compound, symmetry, case, method, result
CaV4O6, C2/c, temperature: 300, HSE, share of the heat-carrying phonons' scattering that is by four-phonon collisions at 300 K by the Boltzmann equation in HSE06 5.5 %; free path beyond which half of the heat is carried at 300 K by the Boltzmann equation in HSE06 19.3 nm
defect chalcopyrite manganese thiogallate, -, temperature: 300, HSE, share of the heat-carrying phonons' scattering that is by four-phonon collisions at 300 K by the Boltzmann equation in HSE06 10.0 %; free path beyond which half of the heat is carried at 300 K by the Boltzmann equation in HSE06 127.0 nm
Ca2V3O8, C2/m, temperature: 300, HSE, share of the heat-carrying phonons' scattering that is by four-phonon collisions at 300 K by the Boltzmann equation in HSE06 5.6 %; free path beyond which half of the heat is carried at 300 K by the Boltzmann equation in HSE06 26.7 nm
VMnLiO4, P4_122, "temperature: 300, grain: 50", HSE, share of the heat-carrying phonons' scattering that is by four-phonon collisions at 300 K by the Boltzmann equation in HSE06 14.9 %; free path beyond which half of the heat is carried at 300 K by the Boltzmann equation in HSE06 8.1 nm; share of the lattice thermal conductivity in HSE06 at 300 K that is left in grains of 50 nm 85.5 %
Mn4BiLaO12, P-31m, temperature: 300, HSE, share of the heat-carrying phonons' scattering that is by four-phonon collisions at 300 K by the Boltzmann equation in HSE06 3.8 %; free path beyond which half of the heat is carried at 300 K by the Boltzmann equation in HSE06 44.9 nm
VLi2F4, Imma, temperature: 300, HSE, share of the heat-carrying phonons' scattering that is by four-phonon collisions at 300 K by the Boltzmann equation in HSE06 12.9 %; free path beyond which half of the heat is carried at 300 K by the Boltzmann equation in HSE06 13.8 nm
nickel ferrite (NiFe2O4), P4_122, temperature: 300, HSE, share of the heat-carrying phonons' scattering that is by four-phonon collisions at 300 K by the Boltzmann equation in HSE06 4.0 %; free path beyond which half of the heat is carried at 300 K by the Boltzmann equation in HSE06 218.7 nm; rise in the lattice thermal conductivity in HSE06 at 300 K with one isotope of each element 0.77 %
SrCu3Sn4O12, Im-3, -, HSE, share of the heat-carrying phonons' scattering that is by four-phonon collisions at 300 K by the Boltzmann equation in HSE06 5.3 %
Fe4CoZnO8, R3m, temperature: 300, HSE, share of the heat-carrying phonons' scattering that is by four-phonon collisions at 300 K by the Boltzmann equation in HSE06 5.2 %; free path beyond which half of the heat is carried at 300 K by the Boltzmann equation in HSE06 121.5 nm
V2Si2O7, P-1, temperature: 300, HSE, share of the heat-carrying phonons' scattering that is by four-phonon collisions at 300 K by the Boltzmann equation in HSE06 15.2 %; free path beyond which half of the heat is carried at 300 K by the Boltzmann equation in HSE06 20.5 nm
CuGd3O6, P-1, "temperature: 300, grain: 20", HSE, share of the heat-carrying phonons' scattering that is by four-phonon collisions at 300 K by the Boltzmann equation in HSE06 16.4 %; free path beyond which half of the heat is carried at 300 K by the Boltzmann equation in HSE06 18.2 nm
magnesium thiochromite (MgCr2S4), C2/m, "temperature: 300, grain: 50", HSE, share of the heat-carrying phonons' scattering that is by four-phonon collisions at 300 K by the Boltzmann equation in HSE06 5.3 %; free path beyond which half of the heat is carried at 300 K by the Boltzmann equation in HSE06 29.3 nm; share of the lattice thermal conductivity in HSE06 at 300 K that is left in grains of 50 nm 57.6 %
aluminate sodalite Al6Ca4O12Te, -, -, HSE, share of the heat-carrying phonons' scattering that is by four-phonon collisions at 300 K by the Boltzmann equation in HSE06 24.0 %
TiLa2O5, Pnma, temperature: 300, HSE, share of the heat-carrying phonons' scattering that is by four-phonon collisions at 300 K by the Boltzmann equation in HSE06 10.2 %; free path beyond which half of the heat is carried at 300 K by the Boltzmann equation in HSE06 19.7 nm
VAlO3, R-3, temperature: 300, HSE, share of the heat-carrying phonons' scattering that is by four-phonon collisions at 300 K by the Boltzmann equation in HSE06 2.7 %; free path beyond which half of the heat is carried at 300 K by the Boltzmann equation in HSE06 50.0 nm
MnMg2BiO6, P1, temperature: 300, HSE, share of the heat-carrying phonons' scattering that is by four-phonon collisions at 300 K by the Boltzmann equation in HSE06 5.0 %; free path beyond which half of the heat is carried at 300 K by the Boltzmann equation in HSE06 62.1 nm